DD-r2SCAN predicts that a defect pair of a substitutional Pt impurity and the Na interstitial in diamond cubic Si (in its lowest form at each charge) (remark: the spin is unsure) has a (+1/0) thermodynamic transition level above the valence band edge of 0.51 eV, a pressure coefficient of ε(+1/0) − EV of 0 meV/GPa and a pressure coefficient of the (+1/0) transition level relative to the conduction band, as depth below the CBM of -17 meV/GPa.